- hydroxylated monoclinic HfO2(-111), with 2.3 terminal OH and 2.3 bridging OH per nm², Hf atom (in C6H16HfN2; bonded to 2 N, and to 3 O of the surface) of the adsorbed product of the step O-H* + O-Hf(NEtMe)3* → (O)2Hf(NEtMe)2* + HNEtMe (earlier: Hf(NEtMe)4 binds at O-H and loses NEtMe as HNEtMe), coverage 0.76 per nm²: HSE06 ΔSCF on r2SCAN+rVV10 geometries (remark: its lab check passed, but had no case like this; its calibration, in a metal, may not carry over; the product may have lower forms; less sure for a transition metal in a compound) Hf 4f7/2 core-electron binding energy (CEBE) from the adsorbate-free substrate's vacuum level on a scale anchored to one measured line 20.55 eV
- AlCl3 on β-Si3N4(0001) (6.0 Cl/nm², 6.0 NH/nm²), 0.67 intact molecules per nm²: ωB97M-V//r2SCAN+rVV10 (remark: not checked against measurements) E(adsorbate/surface) − E(surface) − ½E(Al2Cl6) 0.17 eV
- SiF3I* → SiF3* + I* on the Si/Ti-terminated C54-TiSi2(131) surface (lattice parameters a < b < c): rev-vdW-DF2 (remark: not checked against measurements) energy change of the surface reaction, each species adsorbed on its own -1.91 eV
- the aqueous cleavage of the In-O bond of InF2(H2O)-OIn(OH)2(H2O) (a cluster model of In2O3) by HF2⁻, 3 further explicit waters, etchant at 1 mol/L, an alternative to the lowest path found, a path on which the metal first binds the new group: ωB97M-V/SMD//B3LYP-D4 (remark: this method missed its lab check; the metal has fewer neighbors than in many solids, so may react far more easily than its film; the metal may hold too few waters; ωB97M-V's barriers on metals are below measured ones; forms with a further bridge, which can be much lower, were left out) Gibbs free energy of activation ΔG‡ at 25 °C for the greatest climb from the reactants or any previously reached minimum 54.7 kJ mol⁻¹